formula & symmetry & system & functional & result \\
\hline
HfTaW₂Ge₂ & P4mm & - & LAK & E_f -0.15 eV atom⁻¹ \\
KAgH₃ & I4/mmm & - & vdW-DF2 & K0 16 GPa \\
LiTmS₂ & R-3m & - & LDA (VWN) & density of states within about 0.2 eV of the Fermi energy 3.481 states/eV per atom; average Fermi velocity 0.439 10⁵ m/s; electron spin polarization in an energy window around EF -93.38 %; largest atomic spin magnetic moment 1.619 Bohr magnetons \\
Ti₃VC₂P₂ & P-3m1 & uniaxially strained by +2.4% along [0001] & DFT (PBEsol) & density of states within about 0.4 eV of the Fermi energy 0.437 states/eV per atom; total energy per atom referenced to zero strain 5.608 meV/atom; applied uniaxial stress (σ > 0 for tension) 6.251 GPa \\
Hf₂NbVO₈F₂ & Cm & pressure: 4 GPa & DFT (r2SCAN) & volume 13.4 Å^3/atom \\
VNi₅As & P4/mmm & - & PBEsol+DMFT & largest persistent d-electron local moment in the paramagnet 0.833 Bohr magnetons; largest instantaneous d-electron local moment 2.034 Bohr magnetons; effective mass enhancement 1.610 \\
Nb₂W₃ & R-3m & - & PET-OMAD-S (machine-learned potential) & Voigt–Reuss–Hill shear modulus 80.11 GPa; Hill-averaged Young's modulus 215.6 GPa; C11 338.0 GPa; C12 177.7 GPa; C13 183.7 GPa; C33 332.7 GPa \\
SiGe₅O₁₂ & Cm & pressure: 4.5 GPa & DFT (PBEsol) & volume 12.9 Å^3/atom \\